DFT-r2SCAN gives CsTe3I (P2, no. 3) a volume of 48 Å3/atom. r2SCAN+U predicts that Ni9O10 (P-1, no. 2) has a volume of 9 Å3/atom. r2SCAN+U gives MnSO4F (P-1, no. 2) a volume of 12 Å3/atom. r2SCAN+U predicts that Ti2VO4 (P1) has a volume of 11 Å3/atom. r2SCANh predicts that Li3SbS4 (Pmn2_1, no. 31) has a volume of 22 Å3/atom. DFT-r2SCAN gives ordered RhSb0.75As0.25 (Pm, no. 6) a volume of 18 Å3/atom. r2SCAN+U gives ScMnMgO4 (P4/nmm, no. 129) a volume of 11 Å3/atom. r2SCAN+rVV10 predicts that Cs10MoAs14O3SI2 (P1) (no spin) has a volume of 36 Å3/atom.